ordered In0.5GaAl0.5O3 (R3), -4.5% axial strain in the [1-100] direction by PBE => unit-cell parameter c 13.98 Å, crystal density 6.060 g/cm3, mean distance to the closest neighbouring atom 1.927 Å, minimum first-shell coordination distance d_min of Al 1.884 Å, distance from Al to its farthest first-shell neighbor 1.980 Å, mean strain normal to the load axis 1.500 %